Calculated properties

4H-SiC (space group P63mc), interstitial As, 4H polytype, charge +5, no free-carrier scattering, 1e20 defects/cm³, averaged over directions by HSE06 (partly with r2SCAN force constants) + T-matrix and Boltzmann transport (remark: the same calculation in r2SCAN missed its lab check on dopants that give free carriers; the defect's scattering is probably a little low; from a small supercell, whose images affect the defect strongly) => lattice thermal conductivity κL at 200 K 292 W/(m K), lattice thermal conductivity κL at 400 K 129 W/(m K), lattice thermal conductivity κL at 600 K 89.1 W/(m K)
β-Ga2O3 (space group C2/m, No. 12), Bi incorporated on the Ga sublattice, Ga(oct) site, charge state 0, [defect] = 1 × 10²⁰ cm⁻³, directional average by r2SCAN + T-matrix and Boltzmann transport (remark: this method missed its lab check) => lattice thermal conductivity κL at 200 K 17.0 W/(m K), lattice thermal conductivity κL at 400 K 9.47 W/(m K), lattice thermal conductivity κL at 600 K 6.73 W/(m K)
ZnInGaO4 (space group R3m), Ag on Ga's site, ordered model, neutral, 1e20 defects/cm³, averaged over directions by r2SCAN + T-matrix and Boltzmann transport (remark: this method missed its lab check; the real, disordered material conducts heat much less well) => lattice thermal conductivity κL at 200 K 30.5 W/(m K), lattice thermal conductivity κL at 400 K 14.0 W/(m K), lattice thermal conductivity κL at 600 K 9.16 W/(m K)